trigonal Y3Sc6Tl2PbC3 (space group P-3m1) was studied in r2SCAN, where its formation energy per atom equals -0.71 eV atom⁻¹.
tetragonal LaRu2As2 (space group I4/mmm) was studied in r2SCAN+rVV10, where its formation energy per atom equals -0.87 eV atom⁻¹.
Within rev-vdW-DF2, HfClF3 (space group P21/m) is found to have a formation energy per atom of -3.34 eV atom⁻¹.
orthorhombic Hg(NH2)Br (space group Pmma) was studied in vdW-DF3-opt2, where its formation energy per atom equals -0.29 eV atom⁻¹.